First-principles data

DFT (r2SCAN) gives B6 Ta1 Ti2 V2 [Cmmm] a DOS(E<sub>F</sub>) (with SOC) of 0.24 per eV per atom and an E<sub>coh</sub> with spin-orbit coupling of 6.66 eV atom⁻¹. r2SCAN+rVV10 shifted to the HSE06 gap predicts that C13H16N2O5 [P-1] has a long-wavelength limit of the optical refractive index n<sub>∞</sub> of 1.73, an optical dielectric constant of 3.01, a refractive index at 589 nm of 1.78, a birefringence Δn at long wavelengths of 0.274, a 589 nm birefringence of 0.331 and a ν<sub>d</sub> of 19. hybrid DFT (HSE06) gives Pr1 Rb3 Se6 Tb2 [C2/m] (remark: 4f levels left out) a calculated electronic band gap of 2.7 eV. DFT (r2SCAN) gives La2RhAu [Amm2] an ε<sub>2</sub>^inter(0.5 eV) of 74, an ε<sub>2</sub>^inter(0.75 eV) of 39, an ε<sub>2</sub>^inter(1 eV) of 27, an ε<sub>2</sub>^inter(1.25 eV) of 20, an ε<sub>2</sub>^inter(1.5 eV) of 20 and an ε<sub>2</sub>^inter(2 eV) of 17. DFT (r2SCAN) predicts that Al2 Ga1 Mg8 [Immm] has a rigidity modulus of 21.0 GPa, an elastic modulus (E) of 54.9 GPa, a Poisson's ratio of 0.31, a D<sub>calc</sub> of 2.30 g/cm³, a K of 47.1 GPa and a universal elastic anisotropy (A<sub>U</sub>) of 1.5. DFT (r2SCAN) gives TaRu5 [Cmmm] a hyperbolic bandwidth of 0.00 eV and a mean interband ε″ (800–2500 nm) of 75. DFT (r2SCAN) gives Co3 Fe1 Mg2 [R-3m] a cobalt electric field gradient (V<sub>zz</sub>) of -4.37 ×10²¹ V/m², a η of the EFG at Co of 0.10, a magnitude of the Co quadrupole coupling constant of 44.4 MHz and a highest zero-field quadrupole resonance frequency of the Co nuclei of 9.51 MHz. DFT (r2SCAN) gives BaTa2O6 [C2/m] a rigidity modulus of 45.6 GPa, an elastic modulus (E) of 118 GPa, a Poisson's ratio of 0.29, a D<sub>calc</sub> of 7.01 g/cm³, a K of 88.5 GPa and a universal elastic anisotropy (A<sub>U</sub>) of 1.2. Experiment gives BaTa2O6 (hexagonal, P6/mmm) a density of 7.65 g/cm³ (experimental density).